Computed values

HSE06 on r2SCAN geometries run on InGaZnO4 (amorphous, low density, 5.53 g/cm³), O atom (bonded to 2 In and 1 Ga; 3.20 Å from the defect) at an O vacancy (charge 0; the missing O was bonded to 2 In, 1 Ga and 1 Zn; nearest metals Zn at 1.5 Å, Ga at 1.6 Å, In at 2.3 Å, In at 2.6 Å and Zn at 3.8 Å) (remark: such values missed their lab check; a learned potential made the glass) finished: ¹⁷O quadrupole coupling C_Q (eQV_zz/h) = 3.54 MHz